DFT results

When the Ti_i defect in AlGaSb2 [P-4m2] (chemically ordered alloy) is calculated with r²SCAN+rVV10, the Ti–Ga nearest-neighbour bond length for charge +2 is 2.75 angstrom and the Ti–Ga nearest-neighbour bond length for charge +1 is 2.71 angstrom.